formula; space group; method; volume [Å³ per atom]
CoPtNi₂; P4/mmm; DFT (r2SCAN); 12.0